Simulation summary

Within GW (G₀W₀@PBE), Ge2HfN4O2Si [No. 1] is found to have a calculated band gap of 4.6 eV.
BaCaO6Ti2 [No. 123] (+1.8% shear strain between [110] and [001]) was studied in rigid-ion Morse (force field), where its energy relative to the unstrained cell equals 1.461 meV/atom and its shear stress equals 2.145 GPa.